{"compound": "SiH3SiH2SiH2 adsorbate on the NiSi(111) slab with mixed Ni–Si termination and a pre-existing Cl adlayer of 6.9 atoms/nm²", "system": "A = 1.16 nm²", "method": "rev-vdW-DF2", "smallest bond length between Si of the adsorbate and Ni of the surface [Å]": 2.25, "minimum Si-Si bond length between adsorbate and surface [Å]": 2.57, "smallest bond length between H of the adsorbate and Si of the surface [Å]": 1.73, "largest Si-H bond length inside the adsorbate [Å]": 1.65, "longest silicon-silicon bond length in the adsorbate [Å]": 2.36}